DFT results

According to HSE06 hybrid DFT, GaSnBrCl4 (C2/m, no. 12) has a computed band gap of 3.92 eV. According to r2SCAN meta-GGA, La2Cu3GaGe4 (P-4m2, no. 115) has a computed band gap of 0.00 eV. At the r2SCAN meta-GGA level, ZrNiPtZn (F-43m) shows a computed band gap of 0.00 eV. At the HSE06 hybrid DFT level, C5H8O7P2S2 (C2/c) shows a computed band gap of 4.21 eV. At the r2SCAN meta-GGA level, YMgPd4In2 (R-3m, no. 166) shows a computed band gap of 0.00 eV. According to GW (G0W0@r²SCAN), BiMgO3 (R3, no. 146) has a computed band gap of 2.36 eV. According to r2SCAN meta-GGA, Ac2UAs2N2 (C2/m, no. 12) has a computed band gap of 0.80 eV. At the HSE06 hybrid DFT level, KAuO (I4/mmm, no. 139) shows a computed band gap of 2.77 eV. At the HSE06 hybrid DFT level, beta-gold monoselenide (C2/m, no. 12) shows a computed band gap of 0.14 eV. When it is measured, the band gap is 0.6 eV (α, bulk). At the HSE06 hybrid DFT level, Mg3Ti9O20 (P1, no. 1) shows a computed band gap of 0.83 eV. At the r2SCAN meta-GGA level, Y4Pd15Sn (P4/mmm, no. 123) shows a computed band gap of 0.00 eV. According to r2SCAN meta-GGA, PrCOB (Cm, no. 8) (remark: 4f levels left out) has a computed band gap of 4.99 eV.